Computed values

According to r²SCAN's harmonic phonons, and in part a learned potential's expansion of a structure that it relaxed and DFT didn't, K2LiCoH6 in P-3m1 has a band-gap ZPR with r2SCAN phonons of -777 meV, a zero-point plus thermal band-gap renormalisation at 300 K (r²SCAN phonons) of -984 meV and a slope of Eg(T) near 300 K with phonons from r2SCAN of -1.014 meV/K.
According to r²SCAN's harmonic phonons, and in part a learned potential's expansion of a structure that it relaxed and DFT didn't, K2Se3 in #36 has a band-gap ZPR with r2SCAN phonons of -112 meV, a zero-point plus thermal band-gap renormalisation at 300 K (r²SCAN phonons) of -261 meV and a slope of Eg(T) near 300 K with phonons from r2SCAN of -0.673 meV/K.